r2SCAN meta-GGA run on tetragonal intermetallic Ce₂Rh₂Tl (P4/mbm) finished: N_5d(E_F) of Ce in states/(eV·Ce atom) = 0.61, N_4f(E_F) of Ce in states/(eV·Ce atom) = 1.85, N_4d(E_F) of Rh in states/(eV·Rh atom) = 0.17, N_6s(E_F) of Tl in states/(eV·Tl atom) = 0.036, N_6p(E_F) of Tl in states/(eV·Tl atom) = 0.50
r2SCAN meta-GGA run on hexagonal terbium rhenium carbide (Tb₁₂Re₅C₁₅) (P6̄2m) finished: N_5d(E_F) of Tb in states/(eV·Tb atom) = 0.37, N_5d(E_F) of Re in states/(eV·Re atom) = 0.32, N_2p(E_F) of C in states/(eV·C atom) = 0.098
r2SCAN meta-GGA run on monoclinic calcium copper silicide (Ca₃CuSi₃) (C2/m) finished: N_3d(E_F) of Ca in states/(eV·Ca atom) = 0.19, N_3d(E_F) of Cu in states/(eV·Cu atom) = 0.10, N_3p(E_F) of Si in states/(eV·Si atom) = 0.27
r2SCAN meta-GGA run on orthorhombic YFe₂BC (Cmcm) finished: N_4d(E_F) of Y in states/(eV·Y atom) = 0.22, N_3d(E_F) of Fe in states/(eV·Fe atom) = 0.41, N_2p(E_F) of B in states/(eV·B atom) = 0.18, N_2p(E_F) of C in states/(eV·C atom) = 0.13